First-principles data

Compound, System, Method, Result
Sb(OH)2–OSb(OH)2 in aqueous solution, before any attack on the bond shown by the dash, B3LYP-D4/C-PCM, length of the Sb–O bond to the leaving group 2.007 Å
second transition state in the aqueous cleavage of the Sb-O bond of Sb(OH)2-OSb(OH)2 (a cluster model of the native oxide of a III-V compound of Sb) by HF with H3O⁺, "3 further explicit waters, etchant at 1 mol/L, its parts already together, associative path; at this point: H transfer", B3LYP-D4/C-PCM, length of the Sb–O bond to the leaving group 2.080 Å; imaginary frequency magnitude 245 cm⁻¹
gaseous SbOF3, name: trifluorooxoantimony, ωB97X-D3(BJ), distance between Sb and O 1.780 Å; distance from central Sb to ligand F 1.857 Å; bond angle ∠(F–Sb–F) 98 °; angle F-Sb-O 119 °
gaseous SbO, name: antimony monoxide, ωB97X-D3(BJ), distance between Sb and O 1.798 Å
gaseous SbO⁺, "singlet, cation of: antimony monoxide", ωB97X-D3(BJ), distance between Sb and O 1.744 Å
the second transition state in the aqueous cleavage of the Sb-O bond of Sb(OH)2-OSb(OH)2 (a cluster model of the native oxide of a III-V compound of Sb) by F⁻, "3 further explicit waters, etchant at 1 mol/L, associative path; at this point: 2 H transfers", B3LYP-D4/C-PCM, length of the Sb–O bond to the leaving group 2.479 Å; imaginary frequency magnitude 874 cm⁻¹
third transition state in the aqueous cleavage of the Sb-O bond of Sb(OH)2-OSb(OH)2 (a cluster model of the native oxide of a III-V compound of Sb) by acid hydrolysis with H3O⁺, "3 further explicit waters, etchant at 1 mol/L, associative path; at this point: H transfer", B3LYP-D4/C-PCM, length of the Sb–O bond to the leaving group 2.559 Å; imaginary frequency magnitude 682 cm⁻¹
first intermediate in the aqueous cleavage of the Sb-O bond of Sb(OH)2-OSb(OH)2 (a cluster model of the native oxide of a III-V compound of Sb) by acid hydrolysis with H3O⁺, "3 further explicit waters, etchant at 1 mol/L, associative path; at this point: adduct", B3LYP-D4/C-PCM, length of the Sb–O bond to the leaving group 2.012 Å